DFT results

## LaAuInGa2 (space group Imm2)
MS0 results
formation enthalpy: -0.73 eV/atom